An O atom (neighbours Ga at 2.03 Å (which has 5 O), Zn at 2.06 Å (4 O), In at 2.09 Å (5 O), In at 2.32 Å (6 O); 2.78 Å from the defect) at an O vacancy holding one H (charge +1; as H on metal; the missing O was bonded to 1 In, 1 Ga and 2 Zn; nearest metals Ga at 1.9 Å, In at 2.3 Å, Zn at 2.6 Å, Zn at 3.1 Å and In at 3.6 Å) in a-InGaZnO<sub>4</sub> was studied in HSE06 on r2SCAN geometries (remark: such values missed their lab check; a learned potential made the glass; includes a lasting rearrangement of the glass), where its nuclear quadrupole coupling constant C_Q of ¹⁷O equals -2.47 MHz and its EFG tensor asymmetry equals 0.60.
Within transition-state theory on rev-vdW-DF2//r2SCAN+rVV10, tricarbonyl(trimethylenemethane)ruthenium adsorbed on SiOCH model surface of methylated a-SiO<sub>2</sub> (2.8 Si-CH<sub>3</sub>/nm², 1.4 OH/nm²) (1.45 nm² cell, gas at 10 Pa) (remark: not checked against measurements; one patch of a glass that a learned potential made; the slab may have a lower form) is found to have a log10 of the equilibrium site occupancy (fraction of sites) by the intact molecule at 250 °C, neglecting reactions of -9.1.
a freestanding HfO<sub>2</sub> membrane with (001) faces and 8 cation layers, derived from the tetragonal P42/nmc polymorph (indexed on a 3.6 × 3.6 × 5.2 Å cell, with 2 H2O taken up on each face per 25 Å² cell) was studied in HSE06 on r2SCAN+rVV10 geometries (remark: the same calculation in r2SCAN+rVV10 missed its lab check; it may have no barrier to the lower form; only metastable), where its specific surface energy (mean of both faces, relative to the crystal and free H2O at 0 K) equals 0.3 J/m^2 and its adsorption energy per H<sub>2</sub>O relative to the bare film (negative if favorable) equals -0.833 eV.